{"formula": "CaNb3O8", "sg": "Cm, no. 8", "xc": "r2SCAN meta-GGA", "average bond length from Nb to its 5 closest atoms [Å]": 1.991}